Simulation summary

Ba2 O9 Ti5 (space group #123), neutral O vacancy (V_{O}) (site 3 of 4), 32-site supercell by hybrid DFT (HSE06) => near-Fermi-level density of states (DOS, window half-width ≈ 0.4 eV) 0.237 states/eV per atom
Ag2 Ba1 Mg6 (space group #123), neutral Ag vacancy (V_{Ag}), 36-site supercell by DFT-PBEsol => near-Fermi-level density of states (DOS, window half-width ≈ 0.4 eV) 0.507 states/eV per atom
Sc10In3Te3 (space group P-62m), neutral Sc-on-In antisite, 32-atom cell by r²SCAN+rVV10 => near-Fermi-level density of states (DOS, window half-width ≈ 0.4 eV) 0.861 states/eV per atom
S2 Sn1 Te2 Zr1 (space group #156), In-on-Sn substitution (In_{Sn}) (next to 6 S), sublattice concentration 1/8 by DFT (LDA) => near-Fermi-level density of states (DOS, window half-width ≈ 0.4 eV) 0.330 states/eV per atom
Sn1 Ti2 Zn1 (space group #123), neutral Sn vacancy (V_{Sn}), 32-site supercell by DFT (r2SCAN) => near-Fermi-level density of states (DOS, window half-width ≈ 0.4 eV) 0.840 states/eV per atom
Yb1 Zn11 (space group #141), neutral Yb on the Zn site (Yb_{Zn}) (site 2 of 3), 24-site supercell by r²SCAN+SOC => near-Fermi-level density of states (DOS, window half-width ≈ 0.4 eV) 1.249 states/eV per atom
Ir1 Mo3 Ta4 (space group #47), neutral Ir vacancy (V_{Ir}), 32-site supercell by DFT (r2SCAN) => near-Fermi-level density of states (DOS, window half-width ≈ 0.4 eV) 0.577 states/eV per atom
TiVPt3Si5 (space group P3m1), Ag substituting for Pt (site 3 of 3), 1 in 9 by vdW-DF-C09 => near-Fermi-level density of states (DOS, window half-width ≈ 0.4 eV) 0.664 states/eV per atom, spin polarization near the Fermi level 19.63 %, total magnetization of the cell 3.442 μB, largest on-site spin moment 1.037 μB
SrCa2YPd (space group P4/mmm), neutral Sr interstitial, 30-atom cell by DFT-PBEsol => near-Fermi-level density of states (DOS, window half-width ≈ 0.4 eV) 1.048 states/eV per atom
Cu1 Ga3 Ir4 (space group #139) by r²SCAN+D3(BJ)-ATM => near-Fermi-level density of states (DOS, window half-width ≈ 0.4 eV) 0.334 states/eV per atom
Fe2 Nb1 O9 Sr3 (space group #164) by DFT (r2SCAN) => near-Fermi-level density of states (DOS, window half-width ≈ 0.4 eV) 0.175 states/eV per atom, spin polarization near the Fermi level 6.81 %, largest on-site spin moment 3.678 μB
Ru4 Ti5 W1 (space group #123), neutral Ti on the W site (Ti_{W}), 40-site supercell by DFT-PBEsol => near-Fermi-level density of states (DOS, window half-width ≈ 0.4 eV) 0.515 states/eV per atom